DFT results

| formula | space group | method | result |
|---|---|---|---|
| Ag2Cr2SiS6 | C2/m | r2SCAN shifted to the HSE06 gap | theoretical offset of the absorption onset above the band gap 0.30 eV; direct absorption onset at α = 10 μm⁻¹ 2.99 eV; α_dir(589 nm) 0.00 per μm; η_max of an ideal 0.5 μm thick solar cell (direct transitions only) 7.6 % |
| HgCd2O3 | R-3m | r²SCAN | linear pressure coefficient of Eg 12.7 meV/GPa; theoretical dE_g/d ln V -1.34 eV; theoretical hydrostatic deformation potential of the lowest direct gap (dE/d ln V) -1.56 eV; K 106 GPa |
| Ti6Bi2As | P-62m | r²SCAN | electric field gradient (EFG) Vzz at bismuth nuclei 11.1 ×10²¹ V/m²; EFG asymmetry parameter η at the Bi site 0.00; magnitude of CQ(Bi) 114 MHz; highest Bi NQR frequency 18.9 MHz; electric field gradient (EFG) Vzz at arsenic nuclei -4.41 ×10²¹ V/m²; EFG asymmetry parameter η at the As site 0.00 |
| CsRbInCl3 | C2/m | r2SCAN+rVV10 | electron band mass 0.85 m₀ |